Calculated properties

We ran r²SCAN on MnPt5 [Cmmm, orthorhombic] (-2% biaxial strain in the (010) plane) and found that its lattice parameter a is 3.825 Å, its lattice parameter b is 12.14 Å, its c lattice constant is 3.839 Å, its calculated density is 19.19 g/cm^3, its ⟨dNN⟩ is 2.711 Å and its shortest Mn nearest-neighbour distance is 2.710 Å.

When SrInF6 [Fm-3m, cubic] is calculated with HSE, the formation energy per atom is -2.55 eV atom⁻¹.

We ran PET-OMAD-S+D3(BJ) (machine-learned potential) on Ba2HfSe4 [I4/mmm, tetragonal] (remark: without LO-TO splitting) and found that its top zone-centre optical mode is 260 1/cm.

When AgHg2GaO4 [I-42m, tetragonal] is calculated with GGA-PBEsol (remark: without LO-TO splitting), the top zone-centre optical mode is 602 1/cm.